{"compound": "amorphous Ga-Zn oxide (Ga:Zn = 1:1)", "system": "O atom (neighbours Ga at 1.85 Å (which has 3 O), Ga at 1.90 Å (4 O), Zn at 1.96 Å (4 O); 3.06 Å from the defect) at an O vacancy (charge +1; the missing O was bonded to 1 Ga and 3 Zn; nearest metals Ga at 1.8 Å, Zn at 2.1 Å, Zn at 2.7 Å, Ga at 2.8 Å and Zn at 3.1 Å)", "method": "LAK on r²SCAN geometries", "remark": "not checked against measurements; a learned potential made the glass; this form is never the stable one in HSE06", "oxygen-17 isotropic hyperfine coupling (HFC) [MHz]": -46.2, "principal ¹⁷O HFCC (smallest in magnitude) [MHz]": -34.6, "¹⁷O hyperfine principal value (intermediate in magnitude) [MHz]": -34.9, "largest-magnitude principal value of the ¹⁷O hyperfine tensor [MHz]": -69.1}
{"compound": "amorphous In-Zn oxide (In:Zn = 1:3)", "system": "O atom (of a hydroxyl; neighbours Zn at 1.98 Å (which has 4 O), Zn at 2.09 Å (4 O), Zn at 2.13 Å (5 O); H at 1.026 Å; 1.03 Å from the defect) at interstitial H (charge +1; as a hydroxyl; nearest metals Zn at 2.3 Å, Zn at 2.3 Å, Zn at 2.5 Å, Zn at 2.5 Å and In at 2.6 Å), 1 eV broadening, energy scale calibrated to ZnO's measured peak", "method": "r²SCAN with a full core hole", "remark": "not checked against measurements; a learned potential made the glass", "maximum cross section σ_max of the sole O K-edge absorption peak [Mb]": 1.57}
{"compound": "amorphous In-Ga-Zn-O (In:Ga:Zn = 2:1:1)", "system": "O atom (neighbours Zn at 1.89 Å (which has 3 O), Zn at 2.01 Å (4 O), In at 2.11 Å (5 O), In at 2.27 Å (6 O); 2.7 Å from the defect) at an O vacancy (charge +1; the missing O was bonded to 2 In and 2 Zn; nearest metals Zn at 2.2 Å, In at 2.2 Å, In at 2.3 Å, Zn at 2.5 Å and Zn at 3.5 Å)", "method": "r²SCAN", "remark": "a learned potential made the glass; it may ionize in a larger cell; this form is never the stable one in HSE06", "s-like net spin within the atom's PAW radius [electrons]": 0.006, "p contribution to the atom's net spin in its projector augmented-wave (PAW) sphere [electrons]": 0.031}
{"compound": "reaction Mo(N(CH3)2)2(NH2)* + H* → Mo(N(CH3)2)(NH2)* + HN(CH3)2* on Mo/N-terminated β-Mo2N(001)", "method": "rev-vdW-DF2", "remark": "this method puts whole depositions too far uphill", "ΔE_rxn (species adsorbed separately) [eV]": -0.05}
{"compound": "reaction Cu(Me-amd)* + O* → Cu(CH3NC(CH3)NCH2)* + OH* on Cu(111)", "system": "Me-amd: N,N'-dimethylacetamidinate", "method": "rev-vdW-DF2", "transition-state C–H bond length for the bond being broken [Å]": 1.46, "d(H–O) at the transition state for the incipient bond [Å]": 1.15, "transition-state imaginary-mode wavenumber with immobile slab atoms, sign dropped [cm⁻¹]": 1143, "Q_ads^TS (Bader, net) [e]": -0.83, "zero-point energy contribution to the forward activation barrier [eV]": -0.18}
{"compound": "bixbyite In2O3", "space_group": "Ia-3", "system": "Si on In's site next to interstitial H, charge +2, C1 symmetry, local vibrational mode: the 7th highest of 7, mainly a stretch of O-Si", "method": "r²SCAN", "remark": "its lab check passed, but had no case like this", "vibrational frequency in the harmonic approximation [cm⁻¹]": 708, "ω_harm (defect ²⁸Si → ³⁰Si) [cm⁻¹]": 702}
{"compound": "TiN(001)–amorphous SiO2–TiN(001) junction with O added at an areal density of 1.7 nm⁻²", "system": "Si atom (bonded to 3 O at 1.62 to 1.69 Å and 1 N at 1.74 Å; 2.3 Å into the amorphous SiO2 from the electrode's outer plane) in a stack", "method": "PBEsol ΔSCF on r²SCAN geometries", "remark": "atoms' shifts narrowly missed their lab check; one small model of the interface; the shift's zero is unsure by a few tenths of an eV; the frozen core made Si's shifts 12% too large in test molecules", "Si 2p peak shift toward higher binding energy from the average position in a-SiO2 at 3 to 5.5 Å from the metal surface [eV]": -0.70, "initial-state Si 2p binding-energy shift, referenced to the average in the a-SiO2 at 3–5.5 Å from the metal [eV]": 0.02, "electronic relaxation contribution to the Si 2p BE shift vs. the average over silicon atoms 3 to 5.5 Å from the metal in amorphous SiO2 [eV]": -0.72}
{"compound": "amorphous InGaZnO4 of low density (4.75 g/cm³)", "system": "In atom (with a share of the trapped electrons; neighbours O at 2.02, 2.03 and 2.12 Å; nearest metal Ga at 2.80 Å; 1.83 Å from the defect) at an O vacancy (charge 0; the missing O was bonded to 2 In and 1 Ga; nearest metals In at 1.7 Å, Ga at 1.7 Å, In at 1.8 Å, Zn at 3.4 Å and In at 3.8 Å)", "method": "LAK on r²SCAN geometries", "remark": "such values missed their lab check, which had only other elements; a learned potential made the glass", "¹¹⁵In quadrupolar coupling constant C_Q [MHz]": -236, "quadrupolar asymmetry parameter η_Q": 0.76}
{"compound": "an isolated pair of neutral Ar and Cu atoms", "system": "lowest electronic state found, classical scattering by the repulsive part of the potential, by centre-of-mass energy", "method": "scalar-relativistic MP2", "remark": "not checked against measurements", "σ_MT(E = 100 eV) [Å²]": 3.15, "σ_MT(E = 300 eV) [Å²]": 1.86, "σ_MT(E = 1000 eV) [Å²]": 0.989, "σ_MT(E = 3000 eV) [Å²]": 0.476}
{"compound": "alpha-GeTe", "space_group": "R3m", "system": "interstitial As, with the pure elements as reservoirs", "method": "HSE", "remark": "a lower state may be missing; not checked against measurements", "ΔH_f (E_F = E_VBM + E_g/2) [eV]": 2.10, "equilibrium charge state for a mid-gap Fermi level [e]": -1, "E_form at the VBM (q = +1) [eV]": 2.19, "E_form at the VBM (q = 0) [eV]": 2.20, "E_form at the VBM (q = -1) [eV]": 2.46}
{"compound": "reaction SiHBr2* → SiHBr* + Br* on Si-terminated ZrSi2(021) (axes c < a < b)", "method": "optB88-vdW//rev-vdW-DF2", "remark": "not checked against measurements", "ΔE_rxn (species adsorbed separately) [eV]": -0.68}
{"compound": "interfacial Ru in the Ir(111)/Ti-TiN(111) coincidence interface (Ti-terminated TiN)", "system": "1 solute per 1.02 nm², 16:13 surface unit cell match, twist angle 13.9°, TiN strain 0.8% and 0.8%", "method": "RPBE", "remark": "not checked against measurements; an idealized interface, with no sites tried inside the TiN", "segregation energy at the most stable site, relative to a substitutional site in bulk Ir (negative = favorable segregation) [eV]": 0.04}
{"compound": "GaN(0001), with OH on three in four of the top Ga atoms and H2O on the rest", "system": "reaction O-H* + HfCl4 → O-HfCl3* + HCl (first ligand exchange), 1.05 nm² cell", "method": "r²SCAN+rVV10", "remark": "other bonds change too; the polar slab has an unscreened field", "new Hf-O bond length in the product [Å]": 2.18}
{"compound": "YCl3(CO) → YCl3 + CO (gas phase)", "method": "CCSD(T)//ωB97X-D3(BJ)", "remark": "not checked against measurements", "dissociation energy at 0 K [eV]": 0.61}
{"compound": "amorphous Si3N4 with 4.3×10¹⁴ cm⁻² NH2 and 4.3×10¹⁴ cm⁻² NH", "system": "reaction N-H* + HfI4 → N-HfI3* + HI at a full inhibitor layer of butanal (bound by butanal → C4H8O*; 0.9 per nm²), at a gas pressure of 10 Pa, in a 1.16 nm² simulation cell", "method": "transition-state theory on r²SCAN+rVV10", "remark": "not checked against measurements; its edge-sharing tetrahedra may be unusually reactive; one patch of a glass that a learned potential made; other bonds change too; the slab has a lower form; with estimated vibrations", "lg(k_rev/s⁻¹), T = 250 °C": 7.4, "Arrhenius activation energy for desorption of the gaseous product at 250 °C [eV]": 0.74, "log10 of the product desorption prefactor in s⁻¹ (250 °C)": 15.8, "base-10 logarithm of the product desorption rate constant in s⁻¹ at 250 °C": 8.8}
{"compound": "interfacial Ni in the Ru(0001)/β-Si3N4(0001) coincidence-lattice supercell", "system": "1 solute per 1.58 nm², 25:3 surface unit cell match, twist angle 30°, Si3N4 strain 2.6% and 2.6%", "method": "RPBE", "remark": "not checked against measurements; an idealized interface, with no sites tried inside the Si3N4", "segregation energy at the most stable site, relative to a substitutional site in bulk Ru (negative = favorable segregation) [eV]": -0.80}
{"compound": "H/Si(001)-(2×1), H-covered everywhere but the reaction site", "system": "reaction AsH3(g) → AsH2* + H* (dissociative adsorption) at the two atoms of one dimer (bare Si and bare Si), slab model with a 2.36 nm² lateral cell", "method": "transition-state theory on HSE06-D3(BJ)//r²SCAN+rVV10 with a CCSD(T) cluster correction", "remark": "r2SCAN+rVV10 missed its lab check on barriers", "log10 of the reaction rate per free site in s⁻¹ from the gas at 1 Torr and 400 °C": 3.3, "log10 of the reaction rate per free site in s⁻¹ from the gas at 1 Torr and 600 °C": 3.2, "log10 of the reaction rate per free site in s⁻¹ from the gas at 1 Torr and 800 °C": 3.1, "log10 of the reaction rate per free site in s⁻¹ from the gas at 1 Torr and 1000 °C": 3.1, "log10 of the rate constant in s⁻¹ from the adsorbed state at 400 °C": 8.3, "log10 of the rate constant in s⁻¹ from the adsorbed state at 600 °C": 9.3}
{"compound": "alpha-Al2O3", "space_group": "R-3c", "system": "C on Al's site, charge +1, atom: O with 3 Al at 1.76 to 1.87 Å, 2.8 Å from the defect", "method": "PBEsol ΔSCF on r²SCAN geometries", "remark": "such values missed their lab check", "O 1s binding energy shift with respect to the pristine bulk [eV]": -0.70}
{"compound": "Sn2AuLi2", "space_group": "I41/amd, no. 141", "system": "r2SCAN-optimized geometry", "method": "LAK + Boltzmann transport with a constant mean free path", "remark": "not checked against measurements", "transverse orbital magnetoresistance ratio averaged over three axes for field times mean free path of 100 T nm [%]": 2.6, "transverse orbital magnetoresistance ratio averaged over three axes for field times mean free path of 1000 T nm [%]": 51, "longitudinal Lorentz-force magnetoresistance Δρ/ρ_0 (three-axis mean, B × mean free path = 100 T nm) [%]": 1.0, "longitudinal Lorentz-force magnetoresistance Δρ/ρ_0 (three-axis mean, B × mean free path = 1000 T nm) [%]": 15}
{"compound": "formation of PtH2(CH2CHCH2)2 from Pt(CH2CHCH2)2 and H2 by gas-phase oxidative addition", "method": "transition-state theory with Eckart tunneling on ωB97M-V//ωB97X-D3(BJ)", "remark": "this method missed its lab check on rates; may be far slower at low pressure", "common logarithm of the limiting high-pressure reaction probability per collision at 100 °C": -13.8, "common logarithm of the limiting high-pressure reaction probability per collision at 200 °C": -11.5, "common logarithm of the limiting high-pressure reaction probability per collision at 300 °C": -10.1, "common logarithm of the limiting high-pressure reaction probability per collision at 400 °C": -9.1}
{"compound": "gas-phase dissociative electron attachment e⁻ + Hf(SiH3)(OMe)3 → Hf(OMe)3⁻ + SiH3", "method": "B2GP-PLYP-D3(BJ)//ωB97X-D3(BJ)", "remark": "not checked against measurements", "minimum energy thermochemically required for the reaction at 0 K [eV]": 2.58}
{"compound": "OH⁻-mediated Si–Ge bond scission in the SiGe model cluster SiH2(OH)-Ge(GeH3)3 in water", "system": "extra explicit waters: 3, etchant: 1 M, mechanism: associative", "method": "ωB97M-V/C-PCM//B3LYP-D4", "remark": "this method missed its lab check; ωB97M-V's barriers for Ge and SiGe are far above those from measured etch rates", "largest free energy barrier at 25 °C measured from the reactants or any preceding minimum [kJ mol⁻¹]": 51.5, "log10 of the Eyring rate constant per bond (s⁻¹) at 25 °C and 1 M etchant": 3.8}
{"compound": "•Si≡O_3 centre near the polar-face 4H-SiC/SiO2 interface", "system": "4.6 Å into the amorphous SiO2 from interface 1, the Si face, (0001), of 4H-SiC against SiO2, total charge 0, reaction: Si• + HCl → Si-Cl + H", "method": "LC-ωPBE", "remark": "one path at one site in one model; a higher saddle may be missing; not checked against measurements", "energy of the transition state with respect to the neutral dangling bond plus free HCl [eV]": 0.69}
{"compound": "W (110), bare", "system": "reaction Mo(CO)6 → Mo(CO)5* + CO* at a full inhibitor layer of pyrrole (bound by pyrrole → C4H4N* + ½ H2; 4.7 per nm²), 1.48 nm² of surface per supercell", "method": "optB88-vdW//r²SCAN+rVV10", "remark": "not checked against measurements; the inhibitors move aside, over an unknown barrier", "ΔE_r for forming the adsorbed products from the non-interacting reactants [eV]": -0.64}